Calculated properties

compound	symmetry	system	functional	remark	result
Au13Ag3	Amm2	Li substituting for Ag (next to 2 Ag and 10 Au), 1 in 6	r²SCAN	-	substitution energy E_sub -1.07 eV
AgNiTe2	R-3m	neutral O interstitial, 28-atom cell, from the pure elements	r²SCAN+rVV10	doubtful: it includes the strain energy of another functional's geometry	ΔEf -0.98 eV
Ni17PtSi6	#5	-	r²SCAN+SOC	-	density of states within about 0.4 eV of the Fermi energy 0.752 states/eV per atom
AlInPSb	#156	V_In[0], supercell size: 36 atoms	r²SCAN	-	avg. 1NN radial relaxation around the defect (+ outward, − inward) -0.415 angstrom; maximum change in position of a host atom 0.553 angstrom